First-principles data

tetragonal U₂Rh₂In in P4/mbm
functional: r2SCAN
magnetic moment: 0.78 μB per atom

CoSnF6 in R-3, (10-10) surface, 7.6 Å film
functional: HSE12
theoretical band gap: 3.04 eV

orthorhombic Hf₂TaNbO₈ in Cmm2, neutral Vac_O center (site 3 of 4), 24-atom cell
functional: HSE12
remark: doubtful: the average over energy may be far from the value at the Fermi level itself, and can even change the other way
density of states within about 0.4 eV of the Fermi level: 0.126 states/eV per atom

trigonal Zr₁₂O₃N in P312
functional: PBEsol
formation energy: -1.35 eV per atom

rhombohedral Ga₂Al₃ (101̄1) surface in R3̄m, 10.0 Å film
functional: HSE06
density of states within about 0.2 eV of the Fermi level: 0.352 states/eV per atom

monoclinic Pt₂Ni₆Ge₃Si₅ in Pm
functional: r2SCAN+rVV10
density of states within about 0.4 eV of the Fermi level: 0.299 states/eV per atom

rhombohedral Co₃PtPd in R3m
functional: EAM (force field)
shear modulus (Hill average): 62.22 GPa
Young's modulus (Hill average): 168.7 GPa
elastic constant C11: 301.7 GPa
elastic constant C12: 156.2 GPa
elastic constant C13: 133.6 GPa
elastic constant C33: 303.9 GPa

monoclinic K₂SCl₆ in C2/m
functional: HSE06
theoretical band gap: 2.91 eV

β-K2SO4-type Ba₂SiO₄, Sr_Ba center (7-fold site), 1 in 8
functional: DD-r2SCANH
theoretical widest gap near the Fermi level: 7.987 eV
theoretical gap between filled and empty levels: 7.987 eV

monoclinic ZrSi₂ in C2/c
functional: MVS
density of states within about 0.4 eV of the Fermi level: 0.229 states/eV per atom

D03 Fe₃Ga, Ge_Fe center (next to 8 Fe), 16.7% Ge
functional: v2-sregTM
density of states within about 0.4 eV of the Fermi level: 1.022 states/eV per atom
spin polarisation near the Fermi level: -23.24 %
net spin moment of the cell: 6.759 μB
largest spin moment on one atom: 2.598 μB

trigonal AuCuSn₂ in P3m1
functional: r2SCAN
density of states within about 0.4 eV of the Fermi level: 0.329 states/eV per atom

tetragonal NbIr in P4/mmm
functional: HSE03
density of states within about 0.4 eV of the Fermi level: 0.720 states/eV per atom

Ti2C in Fd-3m, Y substituting for Ti, 1 in 32
functional: PBEsol
density of states within about 0.4 eV of the Fermi level: 0.543 states/eV per atom

Hf3SnO8 in P2, Bi substituting for Hf (site 1 of 3), 1 in 6
functional: SevenNet-l3i5 (machine-learned potential)
substitution energy: 8.00 eV

orthorhombic Zr₂CuGe₄ in Cmcm
functional: PBEsol
volume: 16.8 Å³ per atom

monoclinic Ca₂LaNbO₆ in Pc, Mo_Nb center, 1 in 4
functional: r2SCAN
remark: doubtful
largest spin moment on one atom: 0.577 μB

orthorhombic Ga₄NPAs₂ in Pmm2, Sb_P center, 1 in 4
functional: r2SCAN
substitution energy: 0.89 eV

Y3ZrRh4 in P4/mmm, neutral Rh vacancy (8-fold site), 32-atom cell
functional: HISS
density of states within about 0.4 eV of the Fermi level: 0.426 states/eV per atom

tetragonal Ta₄CoP (101) surface in P4/mcc, 5.7 Å film
functional: r2SCAN
surface energy: 2.69 J/m²

tetragonal SrMg₂PtGe (100) surface in I4mm, 4.4 Å film
functional: optB86b-vdW
remark: doubtful: it includes the strain energy of another functional's geometry
surface energy: 1.05 J/m²

W2STe3 in Pm
functional: LDA
density of states within about 0.4 eV of the Fermi level: 0.275 states/eV per atom

monoclinic Y₂V₂O₇ (110) surface in C2/m, 16.0 Å film
functional: PBEsol
surface energy: 0.98 J/m²

trigonal Ti₃WAl₂C₂ in P3m1
functional: MACE-MPA-0 (machine-learned potential)
elastic constant C44: 114.0 GPa
Poisson's ratio (Hill average): 0.242
longitudinal speed of sound in a polycrystal: 7.143 km/s
transverse speed of sound in a polycrystal: 4.166 km/s
elastic Debye temperature: 576.3 K

trigonal Sc₃Pd₂NiSn₃ in P31m, Sb_Sn center, 1 in 9
functional: OFR2
density of states within about 0.4 eV of the Fermi level: 0.395 states/eV per atom

orthorhombic La₃Ru in Pnma, Pt_Ru center, 1 in 8
functional: HSE06
substitution energy: -1.67 eV

hexagonal CoPd (112̄0) surface in P6̄m2, 6.6 Å film
functional: PBEsol
magnetic moment: 1.10 μB per atom

monoclinic Ti₃CuAl₂ in P2/m
functional: EAM (force field)
bulk modulus: 100 GPa

CsP2H3O6 in P-1, neutral O vacancy (site 3 of 6), 24-atom cell
functional: HSE06
mean outward shift of the defect site's first shell of neighbours: -0.002 Å
largest shift of a host atom: 0.385 Å

orthorhombic Ta₂MoN₃ (110) surface in Pmc2₁, 8.2 Å film
functional: PET-MAD-S 1.6 (machine-learned potential)
surface energy: 2.46 J/m²

orthorhombic Cs₄Au₄I₇Br₅ in Cmm2
functional: PET-MAD-S 1.6 (machine-learned potential)
formation energy: -1.06 eV per atom

tetragonal La₂FeCoSn₂N₂ in P4̄m2
functional: PBEsol
volume: 17.7 Å³ per atom